DFT results

Formula & System & Theory & Remark & Change in adsorption energy from the clean surface (positive if weaker) [eV] \\
\hline
Ru(acac)3(ads) on Ru(10-15) at a precoverage of 10.6 B nm⁻² & 1.69 nm² cell, acac: acetylacetonate & rev-vdW-DF2 & this method missed its lab check on clean surfaces; the surface itself rearranges; the program warned about an electronic state; the search may have missed a lower arrangement of the layer; the clean surface was searched harder than the layer; it binds differently on the clean surface & 2.42 \\
NH$_3$ adsorbed on a (110) molybdenum surface already carrying 1.7 acetylacetonate groups per square nanometer & 1.75 nm² cell, acac: acetylacetonate & r2SCAN+rVV10//rev-vdW-DF2 & the same calculation in rev-vdW-DF2 missed its lab check on clean surfaces; the search may have missed a lower arrangement of the layer; the clean surface's cell may differ in width & 0.09 \\
CH$_3$ on Al-terminated θ-CuAl$_2$(001) at a dmap precoverage of 2.2 per nm² & 1.83 nm² cell, dmap: 1-dimethylamino-2-propoxide & optB88-vdW//rev-vdW-DF2 & the same calculation in rev-vdW-DF2 missed its lab check on clean surfaces; the surface itself rearranges; the clean surface's cell may differ in width & 0.05 \\
IrF$_6$ on Ir(211) with 7.3 preadsorbed O atoms per nm² & periodic surface cell of 1.09 square nanometres & RPBE//rev-vdW-DF2 & the same calculation in rev-vdW-DF2 missed its lab check on clean surfaces; the layer rearranges into a higher form than its reference, and a lower one may exist; an adsorbed state may be short-lived; it binds differently on the clean surface & 1.79 \\
AlCl3 adsorbed on Al-terminated RuAl(100) precovered with 2.5 Me-amd per nm² & 1.61 nm² cell, Me-amd: N,N'-dimethylacetamidinate & RPBE//rev-vdW-DF2 & the same calculation in rev-vdW-DF2 missed its lab check on clean surfaces; the layer rearranges into a higher form than its reference, and a lower one may exist; the clean surface's cell may differ in width & 1.20 \\
Rh(CH$_2$CHCH$_2$)$_3$ on Rh(111) with 10.2 preadsorbed O atoms per nm² & periodic surface cell of 1.57 square nanometres & rev-vdW-DF2 & this method missed its lab check on clean surfaces; an adsorbed state may be short-lived; it may split as it lands; it binds differently on the clean surface & 0.41 \\
SiH$_3$N(CH$_3$)$_2$ adsorbate on a C54-type TiSi$_2$(111) slab with Si termination and 1.7 preadsorbed C$_6$H$_6$ per nm² & periodic surface cell of 1.82 square nanometres & RPBE//rev-vdW-DF2 & the same calculation in rev-vdW-DF2 missed its lab check on clean surfaces; an adsorbed state may be short-lived; the clean surface's cell may differ in width & -0.01 \\
Co(iPr-amd)2 adsorbed on Co/Si-terminated CoSi(100) precovered with 20.5 Co per nm² & 1.56 nm² cell, iPr-amd: N,N'-diisopropylacetamidinate & optB88-vdW//rev-vdW-DF2 & the same calculation in rev-vdW-DF2 missed its lab check on clean surfaces; close to its periodic image, so may depend on the cell's size & -0.65 \\
SiH$_3$CH$_3$ adsorbed on the silicon-terminated (112) face of tetragonal WSi$_2$ already covered with 12.9 oxygen atoms per square nanometer & periodic surface cell of 1.24 square nanometres & optB88-vdW//rev-vdW-DF2 & the same calculation in rev-vdW-DF2 missed its lab check on clean surfaces; the surface itself rearranges; may include a further rebuilding of the surface; it binds differently on the clean surface & -0.31 \\
Ni(CH2CHCH2)Cp adsorbed on Ni/Si-terminated NiSi(111) precovered with 1.9 (Cp) per nm² & periodic surface cell of 1.54 square nanometres & rev-vdW-DF2 & this method missed its lab check on clean surfaces; the clean surface's cell may differ in width & -0.05 \\
Al(CH3)2Cl adsorbed on Al/Ir-terminated IrAl(110) precovered with 7.8 CH3 per nm² & 1.02 nm² cell & optB88-vdW//rev-vdW-DF2 & the same calculation in rev-vdW-DF2 missed its lab check on clean surfaces; it binds differently on the clean surface & 1.18 \\